First-principles data

Formula	Space group	Case	Method	Lattice parameter a [Å]	Unit-cell parameter c [Å]	ρ_calc [g/cc]	Mean distance to the closest neighbouring atom [Å]	Shortest As–neighbor distance in the first coordination shell [Å]	First-shell As bond distance (max.) [Å]
InGaAlAs3	P3m1	(0001)-plane biaxial strain: -4.5%	PBE	3.967	21.01	5.059	2.475	2.448	2.652